Crystal & Symmetry & Functional & Single-axis rms displacement u_rms (Ba, 0 K) [Å] & Single-axis rms displacement u_rms (P, 0 K) [Å] \\
\hline
BaP₃ & P2₁/c & r2SCAN+rVV10 & 0.042 & 0.054 \\